Simulation summary

We ran DFT-r2SCAN on Cs2EuO2 (Pbcn) and found that its density ρ is 5.62 g/cm³, its E_compound − E_competing phases is 140 meV per atom and its cohesive energy E_c is 3.68 eV atom⁻¹. When MnRuO₇S (P-1) is calculated with r²SCAN+U+rVV10, the density ρ is 4.60 g/cm³ and the N(E_F) is 0.04 per eV per atom. When Zr3In2B4 (P-3m1) is calculated with DFT-r2SCAN, the density ρ is 6.92 g/cm³, the cohesive energy E_c is 5.93 eV atom⁻¹ and the N(E_F) is 0.526 per eV per atom. We ran DFT-r2SCAN on Mn₃InAl₅ intermetallic (Cmcm) and found that its density ρ is 4.88 g/cm³, its E_compound − E_competing phases is 37 meV per atom, its cohesive energy E_c is 3.55 eV atom⁻¹ and its N(E_F) is 0.38 per eV per atom.